Simulation summary

α-cristobalite SiO2(101) with a single-silanol density of 4.9 nm⁻², band of the antisymmetric C-H stretch of CH3 bonded to Si (4 modes per cell) at the reacting site after the step O-H* + SiMe3(OEt) → O-SiMe2(OEt)* + CH4, 1.6 nm² cell | GGA-PBEsol (remark: not checked against measurements; the product may have lower forms; rough, from few k-points) | infrared band strength per cell, summed over the two in-plane axes 11 km/mol